Simulation summary

We ran HSE06 on the (010) facet of monoclinic Ag4 Se4 Si1 (Cm) (slab thickness = 4.4 Å) and found that its calculated band gap is 0.00 eV.

We ran LDA on the (100) surface of In3Ga2P5 (C2) (9.0 Å film) and found that its calculated smallest direct gap is 1.201 eV.

When the (010) facet of orthorhombic Ga1 In1 Sb2 (Pmc21) (slab thickness = 7.7 Å) is calculated with rev-vdW-DF2, the ionization energy is 4.59 eV.

We ran HSE06 on cubic Ag3 Nb1 S4 (P-43m) and found that its calculated widest gap near the Fermi level is 2.607 eV and its calculated gap between filled and empty levels is 2.607 eV.

We ran PET-OMAD-S+D3(BJ) (machine-learned potential) on trigonal As3 Ca3 Mg6 P1 Sb2 (P31m) and found that its bulk modulus is 53 GPa.

We ran HSE06 on the (010) surface of ScIn4N5 (Cm) (3.5 Å film) and found that its electron affinity is 3.23 eV.

We ran LDA on the neutral silver vacancy (site 2 of 3) in tetragonal Ag3 Cu1 (P4/nmm) (32-atom supercell, Cu-rich conditions) (remark: doubtful: it includes the strain energy of another functional's geometry) and found that its formation energy is 1.63 eV.

When the neutral gold self-interstitial in trigonal Ag3 Au1 In2 Ni6 (P3m1) (vs. pure elements, 36 atoms/cell) is calculated with PET-OMat-S (machine-learned potential), the formation energy is -0.54 eV.

We ran HSE06 on the (11-20) facet of hexagonal Au1 C2 S1 V4 (P-6m2) (slab thickness = 6.0 Å) (remark: doubtful: it includes the strain energy of another functional's geometry) and found that its surface energy is 2.22 J/m².

We ran PBEsol on tetragonal Br1 Cs2 N3 (P4/mbm) and found that its elastic constant C33 is 27.94 GPa, its elastic constant C44 is 7.86 GPa, its Poisson's ratio (Hill average) is 0.272, its longitudinal speed of sound in a polycrystal is 2.632 km/s, its transverse speed of sound in a polycrystal is 1.474 km/s and its elastic Debye temperature is 163.5 K.

When the (10-11) facet of hexagonal O1 Sr1 (P63/mmc) (slab thickness = 11.9 Å) is calculated with rMS-RPBEl, the ionization energy is 4.19 eV.

We ran PBEsol on the (11-20) facet of rhombohedral Co1 Ge2 Pd1 Si2 (R3m) (slab thickness = 5.9 Å) and found that its work function is 4.77 eV.